Calculated properties

r²SCAN+rVV10 run on single cesium adatom on suspended monolayer HfSe₂ (1T polytype) without defects (remark: this method missed its lab check; may not be converged) finished: energy of the transition state for crossing the sheet, with the free atom as zero = 4.96 eV, saddle-point energy for Cs permeation through the sheet, relative to bulk Cs = 5.73 eV
HSE06+rVV10 on r²SCAN+rVV10 geometries run on single Zr adatom on a free-standing pristine 1H-MoTe₂ monolayer (remark: the same calculation in r2SCAN+rVV10 missed its lab check; the top is a crossing of two electronic states) finished: energy of the transition state for crossing the sheet, with the free atom as zero = -2.20 eV
HSE06+rVV10 on r²SCAN+rVV10 geometries run on single palladium adatom on suspended monolayer ZrS₂ (1T polytype) without defects (remark: the same calculation in r2SCAN+rVV10 missed its lab check; may not be converged) finished: energy of the transition state for crossing the sheet, with the free atom as zero = -0.72 eV
HSE06+rVV10 on r²SCAN+rVV10 geometries run on one Ta atom on free-standing monolayer 1H-WS2 with O in place of one S of the upper face (remark: the same calculation in r2SCAN+rVV10 missed its lab check) finished: energy of the transition state for crossing the sheet, with the free atom as zero = -0.75 eV, ΔE_TS for passing through the sheet (ref. adatom on pristine sheet) = 1.42 eV
HSE06+rVV10 on r²SCAN+rVV10 geometries run on single tin adatom on suspended monolayer SnS₂ (1T polytype) without defects (remark: the same calculation in r2SCAN+rVV10 missed its lab check; may not be converged; the highest hop lies on one face, not in the crossing) finished: energy of the transition state for crossing the sheet, with the free atom as zero = -0.46 eV
rev-vdW-DF2 on r²SCAN+rVV10 geometries run on one Pb atom on a freestanding ML h-BN membrane with a tetra-vacancy (B site and its three nearest-neighbour sites empty) (remark: the same calculation in r2SCAN+rVV10 missed its lab check; the path didn't fully converge) finished: energy of the transition state for crossing the sheet, with the free atom as zero = 2.05 eV, ΔE_TS for passing through the sheet (ref. adatom on pristine sheet) = 2.53 eV
r²SCAN+rVV10 run on isolated K atom on defective free-standing ML GaS (one V_S, upper face) (remark: this method missed its lab check; may not be converged) finished: energy of the transition state for crossing the sheet, with the free atom as zero = 1.55 eV, saddle-point energy for K permeation through the sheet, relative to bulk K = 2.47 eV, ΔE_TS for passing through the sheet (ref. adatom on pristine sheet) = 2.82 eV
RPBE on r²SCAN+rVV10 geometries run on one Ru atom on a free-standing 1H-WSe₂ sheet with an O impurity on one Se site of the upper surface (remark: the same calculation in r2SCAN+rVV10 missed its lab check) finished: energy of the transition state for crossing the sheet, with the free atom as zero = 0.15 eV, ΔE_TS for passing through the sheet (ref. adatom on pristine sheet) = 1.76 eV
rev-vdW-DF2 on r²SCAN+rVV10 geometries run on one Li atom on free-standing monolayer 1H-WS2 with two S vacancies, one in each face and as close as they can be (remark: the same calculation in r2SCAN+rVV10 missed its lab check; the path crosses beside the opening) finished: energy of the transition state for crossing the sheet, with the free atom as zero = 2.77 eV, ΔE_TS for passing through the sheet (ref. adatom on pristine sheet) = 4.06 eV
RPBE on r²SCAN+rVV10 geometries run on single Cr atom on free-standing ML 1H-WSe₂ with one empty Se column (remark: the same calculation in r2SCAN+rVV10 missed its lab check; the top is a crossing of two electronic states) finished: energy of the transition state for crossing the sheet, with the free atom as zero = 0.29 eV, ΔE_TS for passing through the sheet (ref. adatom on pristine sheet) = 0.69 eV
r²SCAN+rVV10 run on free-standing h-BN monolayer with one B vacancy and one Se atom on its surface (remark: r2SCAN+rVV10 missed the one such barrier measured) finished: energy at the translocation transition state referenced to the gas-phase atom = -2.21 eV, energy relative to an adatom on the pristine sheet (at the transition state for passing through) = -1.76 eV
r²SCAN+rVV10 run on single Ir atom on free-standing graphene with a mono-H-terminated divacancy (4 rim atoms, one H each) (remark: this method missed its lab check) finished: energy of the transition state for crossing the sheet, with the free atom as zero = -2.13 eV, saddle-point energy for Ir permeation through the sheet, relative to bulk Ir = 5.46 eV, ΔE_TS for passing through the sheet (ref. adatom on pristine sheet) = -0.93 eV